At the optB88-vdW//r2SCAN+rVV10 level, the reaction Mo(C6H6)2 → C12H11Mo* + H* (by C-H scission) at a full inhibitor layer of (dimethylamino)trimethylsilane (bound by SiMe3(NMe2) → SiC5H14N* + ½ H2; 2.0 per nm²) on Mo (110), bare (slab cell with a surface area of 1.54 nm²) (remark: not checked against measurements; a structure isn't fully relaxed; an unconfirmed saddle; the inhibitors move aside, over an unknown barrier) shows a transition-state energy (relative to the separated reactants) of 0.54 eV and a shift of the transition-state energy by the inhibitor (inhibited less uninhibited surface, each at its best site) of 3.16 eV.

At the transition-state theory on ωB97M-V//r2SCAN+rVV10 level, the reaction O-H* + Hf(OtBu)4 → O-Hf(OtBu)3* + tBuOH (Hf(OtBu)4 = tetrakis(tert-butoxo)hafnium) at a full inhibitor layer of acetic acid (bound by AcOH + OH* → C2H3O2* + H2O; 3.4 per nm²) on amorphous SiO2 with 4.1 OH per nm² (1.45 nm² cell, gas at 10 Pa) (remark: not checked against measurements; an unconfirmed saddle; one patch of a glass that a learned potential made; the slab has a lower form; with estimated vibrations) shows a Arrhenius activation energy of the reaction from the adsorbed state (250 °C) of 0.71 eV, a log10 of the rate constant of the reaction from the adsorbed state in s⁻¹ (250 °C) of 6.2, a log10 of the reverse rate constant in s⁻¹ (250 °C) of 11.6 and a log10 of the reaction probability per collision (250 °C) of -4.1.

According to r2SCAN + T-matrix and Boltzmann transport, V_Zn in indium gallium zinc oxide (ZnInGaO₄) (R3m, #160) (orientationally averaged, ordered configuration, -2 charge state, without scattering by free carriers) (remark: this method missed its lab check on dopants that give free carriers; the defect's scattering is probably a little low; the real, disordered material conducts heat much less well; a lower structure may have been missed; this charge state may not be the stable one) has a lattice thermal conductivity at 300 K (1e17 defects/cm³) of 24.8 W/(m K), a lattice thermal conductivity at 300 K (1e18 defects/cm³) of 24.6 W/(m K), a lattice thermal conductivity at 300 K (1e19 defects/cm³) of 23.7 W/(m K), a lattice thermal conductivity at 300 K (1e20 defects/cm³) of 18.5 W/(m K) and a lattice thermal conductivity at 300 K (1e21 defects/cm³) of 9.51 W/(m K).

At the ωB97M-V/SMD//B3LYP-D4 level, the aqueous cleavage of the Si-Si bond of Si(OH)3-SiH2OH (a cluster model of silicon) by HF (3 further explicit waters, etchant at 1 mol/L, associative path) (remark: this method missed its lab check) shows an electronic energy of the product complex relative to the separated reactants of -188.4 kJ/mol.